Simulation summary

We ran SCAN+rVV10 on a chromium-for-vanadium substitution (8-fold site) in V₅BGe₃ (P6₃/mcm, hexagonal) (substituted fraction x = 1/20) (remark: doubtful: it includes the strain energy of another functional's geometry) and found that its substitution energy E_sub is 0.98 eV.